Simulation summary

At the r2SCAN with HSE06 band edges level, lithium on the zinc site (LiZn) in zinc tungsten oxide Zn2WO4 (C2/c) shows a ZPL (e⁻ capture at q = 0) of 1.09 eV, a relaxation energy E_rel (electron capture, initial charge 0) of 0.66 eV, an average phonon energy for electron capture in charge state 0 of 20 meV, a lower-bound Huang-Rhys factor for capture of an electron by the defect with charge 0 of 32.3 and a classical nonradiative multiphonon (NMP) barrier for electron capture in charge state 0 of 0.07 eV.

According to r2SCAN with HSE06 band edges, a silicon vacancy (VSi) in ZrSi2O6 (C2/c) (remark: further charges may be stable) has an unpaired-electron count n_unp at a net charge of +3 of 1, an unpaired-electron count n_unp at a net charge of +2 of 0.00, an unpaired-electron count n_unp at a net charge of +1 of 1, an unpaired-electron count n_unp at a net charge of 0 of 0.00, an unpaired-electron count n_unp at a net charge of -2 of 0.00 and an unpaired-electron count n_unp at a net charge of -4 of 0.00.

According to r2SCAN+rVV10, In4CdSb4S(10-11) (R3m) (In-terminated, with S beneath) has an electron work function of 4.95 eV.

At the r2SCAN with HSE06 band edges level, Ce on Zr's site in reidite (ZrSiO4) (I41/a) shows a zero-phonon energy for hole capture at a centre of charge -1 of 3.71 eV, an E_rel (h⁺ capture at q = -1) of 0.81 eV, a mean phonon energy Eph for capture of a hole by the -1 charge state of 81 meV, a Huang–Rhys factor (lower bound) for hole capture in the -1 charge state of 10.0, a classical hole capture barrier (q = -1) of 2.62 eV and an emission peak energy for radiative hole capture in charge state -1 of 2.91 eV.

According to hybrid DFT (HSE06), a silicon vacancy (VSi) in orthorhombic BaSi2 (Wyckoff site 4c, atomic coordinates 0.41, 0.25, 0.59) has a double donor level (+1/+2) above Ev of 0.29 eV, a double donor level (+1/+2) below Ec of 0.99 eV, a donor level (0/+1) above Ev of 0.58 eV and a donor level (0/+1) below Ec of 0.70 eV.

According to DFT (r2SCAN), a small electron polaron in B2AsP (P-4m2) (remark: no self-trapped carrier was found) has an EST of 0.00 eV.

At the DFT (r2SCAN) level, a single nickel impurity atom in scandium ruthenium gallium silicide Sc2Ru5GaSi2 (P4/mbm) (remark: it replaces Ru; with a chemical potential of -0.24 eV for the replaced atom) shows a solution energy relative to the elemental solute of -0.24 eV.

According to r2SCAN+rVV10 with HSE06 band edges, chlorine on the oxygen site (ClO) in strontium bismuth oxide SrBi2O4 (C2/m) (4i position, fractional coordinates 0.21, 0, 0.85) (remark: further charges may be stable) has a transition level (-1/+1) above Ev of 3.07 eV and a transition level (-1/+1) below Ec of 0.66 eV.

According to r2SCAN+U, a (10-1) slab of rubidium sodium manganese oxide Rb2NaMnO4 (P21/m) (Rb-terminated, with O beneath) has an outward relaxation of surface Rb atoms relative to the slab center of -0.14 Å.

According to hybrid DFT (HSE06), an arsenic vacancy (VAs) in cubic BAs (remark: v_As(-1) can rearrange into a lower defect; shallow levels aren't counted) has a most negative stable charge state of -1 e.

At the r2SCAN with HSE06 band edges level, an aluminum-on-silicon antisite defect (AlSi) in kyanite (Al2SiO5) (most favourable growth environment for this defect, position 2i, (x, y, z) = (0.31, 0.29, 0.67)) (remark: further charges may be stable) shows a formation energy at the VBM for charge state 0 of 1.59 eV and a formation energy at the VBM for charge state -1 of 3.56 eV.

According to r2SCAN+rVV10, the (001) surface of PdTe2 (Cmce) (ending in Te over Pd) has an electron work function of 4.70 eV.